Q: What does HSE06 (relaxed in HSE06) + transition-state theory with r2SCAN prefactors give for H interstitial in amorphous In-Si-O (In:Si = 5:1) (mean of the values at the individual sites) (remark: a learned potential made the glass; not checked against measurements; only 6 of 18 sites gave a value; in r2SCAN it would probably ionise first at some sites; a larger cell would probably lower r2SCAN's barrier at some sites)?
A: The log10(k/s⁻¹) for the lowest-barrier M–H → hydroxyl conversion at 100 °C, q = -1 is 1.7, the log10(k/s⁻¹) for the lowest-barrier M–H → hydroxyl conversion at 250 °C, q = -1 is 5.1 and the log10(k/s⁻¹) for the lowest-barrier M–H → hydroxyl conversion at 400 °C, q = -1 is 6.9.

Task: estimate the HSE06 (relaxed in HSE06) + transition-state theory with r2SCAN prefactors result for H_i defect in amorphous In-Ga-Zn oxide, cation ratio In:Ga:Zn = 2:1:3 (mean of the values at the individual sites) (remark: a learned potential made the glass; not checked against measurements; only 11 of 28 sites gave a value; in r2SCAN it would probably ionise first at some sites; a larger cell would probably lower r2SCAN's barrier at most sites).
Answer: log10(k/s⁻¹) for the lowest-barrier M–H → hydroxyl conversion at 100 °C, q = -1 0.5

Q: What does DD-PBE0 + transition-state theory with r2SCAN prefactors give for a substitutional H on an O site in amorphous gallium zinc oxide (Ga/Zn = 5/1) (mean of the values at the individual sites) (remark: a learned potential made the glass; not checked against measurements)?
A: The log10 rate constant (s⁻¹) at 250 °C for M–H → M′–H transfer over the lowest barrier, q = +1 is -1.6.

Task: estimate the HISS + transition-state theory with r2SCAN prefactors result for a single H₂ molecule in an interstitial position in amorphous 1:1 In-Ga oxide (averaged over sites neighbouring voids) (remark: a learned potential made the glass; not checked against measurements).
Answer: log₁₀(k/s⁻¹), H₂ to M–H + hydroxyl via the lowest barrier, charge state 0, 100 °C 3.8 and log₁₀(k/s⁻¹), H₂ to M–H + hydroxyl via the lowest barrier, charge state 0, 250 °C 6.2